Calculated properties

The etch step (*Ge)Ge(OH)3 + HF(g) → *GeH + GeF(OH)3(g) (HF breaking the last Ge-Ge back bond; once the site has reacted with 2 H2O) on Ge(100)-(2×1), with one H on each dimer atom (1.28 nm² cell) was studied in r2SCAN+rVV10, where its Ge-F distance at the transition state (a bond that the reaction forms) equals 2.23 Å, its Ge-H distance at the transition state (a bond that the reaction forms) equals 1.81 Å, its scissile F–H bond length in the transition structure equals 1.36 angstrom, its TS bond distance of the Ge–Ge bond cleaved in the reaction equals 2.84 angstrom and its ν_imag(TS) (lower bound) equals 1015 cm⁻¹.